First-principles data

MgTi2Au3 [P4/mmm, #123]
functional: PBEsol
volume: 16.7 A^3/atom